Compound; Space group; Case; Method; N(E) within ~0.4 eV of E_F [states/eV per atom]
anti-NiAs-type niobium(III) nitride; -; chlorine dopant on a nitrogen site (Cl_N), 1 out of 18; DFT (PBEsol); 0.243
half-Heusler MgAuSn; F-43m, #216; -; DFT (PBE); 0.322